{"formula": "BiTeF", "sg": "P6₃mc, #186", "xc": "optPBE-vdW", "formation energy [eV per atom]": -1.20}
{"formula": "Mn₂Co₄In₅Ga", "sg": "I4/mmm, #139", "xc": "HSEsol", "magnetic moment [μB per atom]": 1.17}
{"formula": "Rb2BeO2", "sg": "I4/mmm", "xc": "r2SCAN", "volume [Å³ per atom]": 20.9}
{"formula": "YAgSe2", "sg": "P2/m", "xc": "r2SCAN", "electron effective mass [electron masses]": 0.57}
{"formula": "CsLuO₂", "sg": "P6₃/mmc, #194", "xc": "MACE-MPA-0 (machine-learned potential)", "elastic constant C44 [GPa]": 31.31, "Poisson's ratio (Hill average)": 0.265, "longitudinal speed of sound in a polycrystal [km/s]": 4.447, "transverse speed of sound in a polycrystal [km/s]": 2.514, "elastic Debye temperature [K]": 318.1}
{"formula": "IrCu2Al3", "sg": "P-3m1", "xc": "PET-MAD-S 1.6 (machine-learned potential)", "lowest optical phonon at the zone centre (negative if imaginary) [cm⁻¹]": 97.22}
{"formula": "AuCuZn₂", "sg": "Pmmn, #59", "xc": "r2SCAN", "phonon-limited resistivity at 300 K [μΩ cm]": 5.9}
{"formula": "Zn₇S₄Se₃", "sg": "R3m, #160", "xc": "LDA", "volume [Å³ per atom]": 20.0}
{"formula": "zincblende BeS", "xc": "r2SCAN", "volume [Å³ per atom]": 14.4}
{"formula": "SrPdF₆", "sg": "R-3, #148", "xc": "r2SCAN", "lowest optical phonon at the zone centre (negative if imaginary) [cm⁻¹]": 99.26, "mean electronic relative permittivity": 2.526, "long-wavelength refractive index (mean over directions)": 1.589, "birefringence (extraordinary less ordinary index)": 0.024}
{"formula": "Ti2Co2Cu", "sg": "Immm", "xc": "PBEsol", "density of states within about 0.2 eV of the Fermi level [states/eV per atom]": 1.042, "shear modulus (Hill average) [GPa]": 43.60, "Young's modulus (Hill average) [GPa]": 121.0, "Poisson's ratio (Hill average)": 0.388, "longitudinal speed of sound in a polycrystal [km/s]": 5.777, "transverse speed of sound in a polycrystal [km/s]": 2.471}
{"formula": "SnGe₈C", "sg": "R3m, #160", "xc": "GFN1-xTB (tight binding)", "volume [Å³ per atom]": 22.7}
{"formula": "Cu₅In", "sg": "C2/m, #12", "xc": "PBEsol", "remark": "without LO-TO splitting", "highest zone-center phonon [cm⁻¹]": 237}
{"formula": "Y₂W₂O₉", "sg": "P-1, #2", "xc": "r2SCAN", "remark": "doubtful: it includes the strain energy of another functional's geometry", "formation energy [eV per atom]": -3.00}
{"formula": "Nb₆Cu₃Ag", "sg": "Amm2, #38", "xc": "PBEsol", "remark": "doubtful: it relaxed to a cell whose proportions differ from the given one's by over 8%", "longitudinal speed of sound in a polycrystal [km/s]": 5.365, "transverse speed of sound in a polycrystal [km/s]": 2.664, "elastic Debye temperature [K]": 354.7}
{"formula": "Mo₂ZnC", "sg": "P-6m2, #187", "xc": "PET-OMAD-S (machine-learned potential)", "remark": "without LO-TO splitting", "highest zone-center phonon [cm⁻¹]": 678}